When tetrakis(ethylmethylamido)hafnium adsorbed on a full inhibitor layer of acetylacetone (enol) (bound by Hacac → C5H7O2* + ½ H2; 2.5 per nm²), less one molecule per cell, on bare Ru(0001) (1.57 nm² cell) is calculated with r2SCAN+rVV10, the shortest adsorbate–surface H–Ru distance (H of the adsorbate, Ru of the surface) is 2.14 Å, the h(Hf) of the precursor above the uppermost heavy atom of the unperturbed layer is 2.9 Å and the total Bader charge of the adsorbed molecule is 0.10 e.